Simulation summary

According to transition-state theory on optB88-vdW//r²SCAN+rVV10, the reaction Ru(CO)3(tmm·H)* + H2 → RuH(CO)3* + tmm·H2 on a-SiO2 (4.1 OH/nm²) after the reaction O-H* + Ru(tmm)(CO)3 → O-Ru(CO)3(tmm·H)* (1.45 nm² surface unit cell, gas-phase pressure of 10 Pa) (remark: not checked against measurements; one patch of a glass that a learned potential made; the slab has a lower form) has a kB T² d ln k/dT for the reaction from the adsorbed state at 250 °C of 1.24 eV, a log10 k_fwd (k_fwd in s⁻¹, adsorbed reactant) at 250 °C of 0.0, a log10 of the back-reaction rate constant in s⁻¹ at 250 °C of 5.5, an Ea for desorption of the gaseous product (Arrhenius, 250 °C) of 0.48 eV, a decadic logarithm of the rate constant for release of the gaseous product from the surface in s⁻¹ at 250 °C of 11.4 and a log10 γ (γ = reaction probability per collision) at 250 °C of -13.1.

According to transition-state theory on rev-vdW-DF2//r²SCAN+rVV10, the reaction [C2H6N]* + Ru(dmbd)(CO)3 → [C2H6N]Ru(dmbd)(CO)2* + CO (Ru(dmbd)(CO)3 = tricarbonyl(2,3-dimethylbutadiene)ruthenium) at a full inhibitor layer of bis(dimethylamino)dimethylsilane (bound by SiMe2(NMe2)2 → SiC4H12N* + C2H6N*; 1.1 per nm²), less one molecule per cell, on clean TiN(100) surface (1.78 nm² surface unit cell, gas-phase pressure of 10 Pa) (remark: not checked against measurements; a lower path may exist; from a constrained structure, not a true saddle; with estimated vibrations) has a kB T² d ln k/dT for the reaction from the adsorbed state at 250 °C of 2.91 eV, a log10 k_fwd (k_fwd in s⁻¹, adsorbed reactant) at 250 °C of -14.9, a log10 of the back-reaction rate constant in s⁻¹ at 250 °C of 4.8 and a log10 γ (γ = reaction probability per collision) at 250 °C of -23.8.